When Na<sub>5</sub>TlSe<sub>4</sub> [I222] is calculated with r²SCAN+rVV10, the theoretical minimum direct band gap is 1.47 eV.
We ran DFT-HSE06 on LiBePS4 [I-4] and found that its theoretical minimum direct band gap is 4.10 eV.